Computed values

Calculations on Zr2Si (space group I4/mcm) with r2SCAN meta-GGA yield an intrinsic resistivity at 300 K of 20 μΩ-cm. When it is measured, the resistivity is 49.4 μΩ cm (tetragonal). Calculations on SrSn4 (space group Cmcm, No. 63) with r2SCAN meta-GGA yield an average frequency weighted by the Sr partial VDOS of 101 cm^-1 and an average frequency weighted by the Sn partial VDOS of 79 cm^-1.